Simulation summary

| compound | symmetry | case | functional | remark | Epl of the lowest plasmon mode (best-conducting or average polarization) [eV] |
|---|---|---|---|---|---|
| orthorhombic HfNiBi | #51 | - | r²SCAN, for the best-conducting or the mean polarisation | above a zero of ε1 at 3.87 eV that is too damped to count | 15.96 |
| HfCu6Al6 | Immm | - | r²SCAN, for the best-conducting or the mean polarisation | - | 17.19 |
| monoclinic FeSiB | #12 | - | r²SCAN, for the best-conducting or the mean polarisation | above a zero of ε1 at 0.60 eV that is too damped to count | 23.16 |
| orthorhombic Zr2Ga3 | #43 | - | r²SCAN+rVV10, for the best-conducting or the mean polarisation | above a zero of ε1 at 0.95 eV that is too damped to count | 15.96 |
| orthorhombic Hf3SiC | #63 | - | r²SCAN+rVV10, for the best-conducting or the mean polarisation | above a zero of ε1 at 1.46 eV that is too damped to count | 19.14 |
| cubic PtGaGe | #216 | - | r²SCAN, for the best-conducting or the mean polarisation | above a zero of ε1 at 4.95 eV that is too damped to count | 15.60 |
| tetragonal Ti4Fe | #87 | - | r²SCAN+rVV10, for the best-conducting or the mean polarisation | above a zero of ε1 at 1.14 eV that is too damped to count | 9.56 |
| orthorhombic Hf4PdCu | #65 | - | r²SCAN, for the best-conducting or the mean polarisation | above a zero of ε1 at 0.93 eV that is too damped to count | 15.62 |
| tetragonal RuRh2 | #139 | - | r²SCAN+rVV10, for the best-conducting or the mean polarisation | - | 9.55 |
| tetragonal Ta4W | #87 | - | r²SCAN+rVV10, for the best-conducting or the mean polarisation | above a zero of ε1 at 1.95 eV that is too damped to count | 23.17 |
| orthorhombic Y2NiGe6 | #64 | wavelength: 633, thickness: 10 | r²SCAN, for the best-conducting or the mean polarisation | above a zero of ε1 at 0.71 eV that is too damped to count | 16.35 |
| orthorhombic Sc2Pt3Si2 | #55 | - | r²SCAN, for the best-conducting or the mean polarisation | above a zero of ε1 at 0.44 eV that is too damped to count | 19.29 |
| Ni3Si | Pm-3m | - | r²SCAN, for the best-conducting or the mean polarisation | above a zero of ε1 at 0.23 eV that is too damped to count | 20.18 |
| orthorhombic Sc4Bi3Se | #65 | - | r²SCAN, for the best-conducting or the mean polarisation | above a zero of ε1 at 0.70 eV that is too damped to count | 15.79 |
| orthorhombic Y2SbSe | #59 | - | r²SCAN, for the best-conducting or the mean polarisation | above a zero of ε1 at 1.43 eV that is too damped to count | 15.42 |
| orthorhombic Fe2Co3Al | #65 | - | r²SCAN, for the best-conducting or the mean polarisation | above a zero of ε1 at 1.12 eV that is too damped to count | 17.44 |
| orthorhombic Ti3CSe | #63 | - | r²SCAN, for the best-conducting or the mean polarisation | above a zero of ε1 at 0.30 eV that is too damped to count | 20.63 |
| tetragonal Zr3P | #86 | - | r²SCAN, for the best-conducting or the mean polarisation | above a zero of ε1 at 3.49 eV that is too damped to count | 17.95 |
| D019 Mn3Ga | P63/mmc | - | r²SCAN, for the best-conducting or the mean polarisation | above a zero of ε1 at 0.32 eV that is too damped to count | 14.82 |
| BaAu3Sn4 | P4/mmm | - | r²SCAN, for the best-conducting or the mean polarisation | - | 11.70 |
| orthorhombic Co2AlB2 | #65 | - | r²SCAN, for the best-conducting or the mean polarisation | above a zero of ε1 at 1.32 eV that is too damped to count | 22.60 |
| cubic Co2TiGe | #216 | - | r²SCAN, for the best-conducting or the mean polarisation | above a zero of ε1 at 0.20 eV that is too damped to count | 18.08 |
| monoclinic Sc5GeTe5 | #12 | - | r²SCAN+rVV10, for the best-conducting or the mean polarisation | - | 0.75 |
| L21 Ru2FeSi | - | - | r²SCAN, for the best-conducting or the mean polarisation | above a zero of ε1 at 0.89 eV that is too damped to count | 20.42 |
| orthorhombic SrLaZn10 | #47 | - | r²SCAN, for the best-conducting or the mean polarisation | above a zero of ε1 at 1.39 eV that is too damped to count | 11.64 |
| trigonal KBaGa | #164 | - | r²SCAN, for the best-conducting or the mean polarisation | above a zero of ε1 at 1.34 eV that is too damped to count | 7.23 |
| tetragonal ScZr2In | #139 | - | r²SCAN, for the best-conducting or the mean polarisation | above a zero of ε1 at 0.99 eV that is too damped to count | 15.03 |
| Sr5Sn3 | I4/mcm | wavelength: 633, thickness: 10 | PBEsol, for the best-conducting or the mean polarisation | above a zero of ε1 at 0.27 eV that is too damped to count | 10.38 |
| Y3Ge2 | P4/mbm | - | r²SCAN, for the best-conducting or the mean polarisation | above a zero of ε1 at 0.57 eV that is too damped to count | 14.84 |
| monoclinic RhAuBi4 | #14 | - | r²SCAN+rVV10, for the best-conducting or the mean polarisation | above a zero of ε1 at 0.66 eV that is too damped to count | 14.33 |
| rhombohedral Pb3Sb8 | #166 | wavelength: 633, thickness: 10 | r²SCAN, for the best-conducting or the mean polarisation | above a zero of ε1 at 0.14 eV that is too damped to count | 14.73 |
| trigonal Sc3IrZn2 | #164 | - | r²SCAN, for the best-conducting or the mean polarisation | above a zero of ε1 at 1.36 eV that is too damped to count | 13.89 |